DFT results

Formula, Space group, Method, Remark, Excess enthalpy over a mechanical mixture of P42/nmc ZrO2 and P42/nmc TiO2 [meV per atom]
tetragonal zirconium titanate, No. 88, PET-MAD-S 1.6 (machine-learned potential), doubtful: the cell and its end members may not have kept one structure, -62.27